{"formula": "Ga2 Ni2 Sr1", "sg": "P4/nmm", "xc": "SevenNet-l3i5 (machine-learned potential)", "bulk modulus B0 [GPa]": 81}
{"formula": "C1 Ge3 Si4", "sg": "Cm", "xc": "MACE-MPA-0 (machine-learned potential)", "bulk modulus B0 [GPa]": 80}
{"formula": "Au2 In1 Y1", "sg": "P6_3/mmc", "xc": "MACE-MPA-0 (machine-learned potential)", "bulk modulus B0 [GPa]": 91}
{"formula": "Pt7 V1", "sg": "I4/mmm", "xc": "DFT-PBEsol", "bulk modulus B0 [GPa]": 282}
{"formula": "Al2CO", "sg": "I-42d", "xc": "SevenNet-l3i5+D3(BJ) (machine-learned potential)", "bulk modulus B0 [GPa]": 178}
{"formula": "O6 Pb1 Sn1 Ti2", "sg": "I4mm", "xc": "MACE-MPA-0 (machine-learned potential)", "bulk modulus B0 [GPa]": 69}
{"formula": "MgZr2Sn", "sg": "I4/mmm", "xc": "MACE-MPA-0 (machine-learned potential)", "bulk modulus B0 [GPa]": 96}
{"formula": "Sr2SiO4 (strontium orthosilicate)", "sg": "Fddd", "xc": "DFT-r2SCAN", "bulk modulus B0 [GPa]": 93}
{"formula": "C4 Hf1 Ta2 W1", "sg": "Cm", "xc": "PET-OMat-S (machine-learned potential)", "bulk modulus B0 [GPa]": 298}
{"formula": "Co1 Cu1 Pt2", "sg": "P4/mmm", "xc": "DFT-PBEsol", "bulk modulus B0 [GPa]": 239}
{"formula": "La4PS3", "sg": "I4/mmm", "xc": "DFT-PBEsol", "bulk modulus B0 [GPa]": 87}
{"formula": "Fe4 S3 Sb4 Se1", "sg": "P1", "xc": "MACE-MPA-0 (machine-learned potential)", "bulk modulus B0 [GPa]": 120}
{"formula": "ZnAlGaSiAs4", "sg": "I-4", "xc": "DFT (LDA)", "bulk modulus B0 [GPa]": 76}
{"formula": "Al1 Ca2 Sr1", "sg": "P4mm", "xc": "DFT-PBEsol", "bulk modulus B0 [GPa]": 23}
{"formula": "Sn1 Zr3", "sg": "Pm-3m", "xc": "DFT-r2SCAN", "bulk modulus B0 [GPa]": 105}
{"formula": "Cu1 In3 La3 Pd2", "sg": "P-62m", "xc": "DFT-PBEsol", "bulk modulus B0 [GPa]": 80}
{"formula": "Cu4 Pd1 Pt5", "sg": "P4/mmm", "xc": "DFT-PBEsol", "bulk modulus B0 [GPa]": 231}
{"formula": "Be1 Mg1 Te3 Zn1", "sg": "P3m1", "xc": "DFT-PBEsol", "bulk modulus B0 [GPa]": 47}
{"formula": "RaF2", "sg": "Fm-3m", "xc": "DFT-r2SCAN", "bulk modulus B0 [GPa]": 55}
{"formula": "La2Rh2Au", "sg": "P2/m", "xc": "MACE-MPA-0 (machine-learned potential)", "bulk modulus B0 [GPa]": 77}
{"formula": "Ir1 O4 Rb4", "sg": "C2/m", "xc": "MACE-MPA-0+D3(BJ) (machine-learned potential)", "bulk modulus B0 [GPa]": 32}
{"formula": "Co5 Ni1", "sg": "P-62m", "xc": "DFT-PBEsol", "bulk modulus B0 [GPa]": 244}
{"formula": "Cs4 Ir1 O3 S1", "sg": "Cm", "xc": "DFT-r2SCAN", "bulk modulus B0 [GPa]": 22}
{"formula": "La2YSb2", "sg": "P4/mbm", "xc": "PET-OMat-S (machine-learned potential)", "bulk modulus B0 [GPa]": 53}